Simulation summary

[HSE06 hybrid DFT] tetragonal radium gold indium oxide Ra2AuInO4 in P4/mmm: calculated energy band gap = 2.64 eV
[HSE06 hybrid DFT] SnTe2 in R-3m: calculated energy band gap = 0.00 eV
[HSE06 hybrid DFT] tetragonal calcium lanthanum sulphide in I-42d: calculated energy band gap = 3.06 eV; vs measured: CaLa2S4 (Th3P4 type, I-43d): band gap 2.7 eV (powder)
[r2SCAN meta-GGA] monoclinic Hf2ZrPd2Cu2As4 in Pm: calculated energy band gap = 0.00 eV